Li8PbHg4Sn3Te16 [P-4], interstitial Cu
functional: r2SCAN+rVV10
remark: with one Li atom pushed out of its site, may include the filling of a band
Eb of one added Cu atom: -0.43 eV

NbV3O10 [Pmn21], interstitial Cu
functional: r2SCAN
Eb of one added Cu atom: 0.45 eV
V(host + one Cu atom) − V(host): -7.5 Å³
ΔM_tot of the cell on adding one Cu atom: 1 Bohr magnetons

Pb2GeO6 [Pbcn, No. 60], Cu interstitial
functional: r2SCAN
remark: may include the filling of a band
Eb of one added Cu atom: -0.07 eV

Gd2Cr3O12 [Pba2, No. 32], Cu interstitial
functional: r2SCAN
Eb of one added Cu atom: -0.49 eV
V(host + one Cu atom) − V(host): -10.8 Å³
ΔM_tot of the cell on adding one Cu atom: 1 Bohr magnetons

Rb7LiHf22Te48 [P1, No. 1], Cu interstitial
functional: r2SCAN+rVV10
remark: may include the filling of a band
Eb of one added Cu atom: 0.14 eV

ordered In2Se2.5S0.5 [Imm2, No. 44], Cu interstitial
functional: r2SCAN+rVV10
remark: may include the filling of a band
Eb of one added Cu atom: 0.28 eV

LiInHf2S6 [I41/amd, No. 141], Cu interstitial
functional: r2SCAN+rVV10
remark: may include the filling of a band
Eb of one added Cu atom: -0.06 eV

Mg2Sc7InTiTe14Se2 [R3m], interstitial Cu
functional: r2SCAN+rVV10
remark: in a cell of 27 atoms, may include the filling of a band
Eb of one added Cu atom: -0.16 eV

ordered Hg0.2Cd0.8Se [P3m1, No. 156], Cu interstitial
functional: r2SCAN+rVV10
remark: may include the filling of a band
Eb of one added Cu atom: -1.29 eV

PbAl4O8 [C2/m, No. 12], Cu interstitial
functional: r2SCAN
Eb of one added Cu atom: 0.26 eV
V(host + one Cu atom) − V(host): 13.6 Å³
ΔM_tot of the cell on adding one Cu atom: 1 Bohr magnetons

anti-CdI2-type tantalum hemicarbide, Cu interstitial
functional: r2SCAN
Eb of one added Cu atom: -4.15 eV
V(host + one Cu atom) − V(host): 14.9 Å³
ΔM_tot of the cell on adding one Cu atom: 0.00 Bohr magnetons

Li10PbHg5Sn4Te20 [I-4, No. 82], Cu interstitial
functional: r2SCAN+rVV10
remark: with one Li atom pushed out of its site, may include the filling of a band
Eb of one added Cu atom: -0.20 eV